Computed values

| compound | system | theory | remark | electron energy at the peak of the ionization cross section [eV] |
|---|---|---|---|---|
| gaseous CH3CO | name: acetyl radical | binary-encounter-Bethe (BEB) theory on G0W0 levels//ωB97X-D3(BJ) | not checked against measurements | 84 |